Crystal, Symmetry, Case, Method, Result
α-Sn, Fd-3m, "(110) surface, 4.6 Å film, hydrogen-capped", DFT-PBEsol, electron affinity 3.56 eV
C14 Co2Ta, "P6_3/mmc, #194", "(10-10) face, 8.1 Å film", DFT-PBEsol, calculated band gap 0.00 eV